Computed values

monoclinic GaSe₂Te₂YZn (C2) by GGA-PBEsol → mean Y-site bond distance (CN = 4) 2.929 Å
YBiO2Te (P21/m) by GGA-PBEsol → mean Y-site bond distance (CN = 4) 2.229 Å
monoclinic AlAsPY (Cm) by r²SCAN → mean Y-site bond distance (CN = 4) 2.821 Å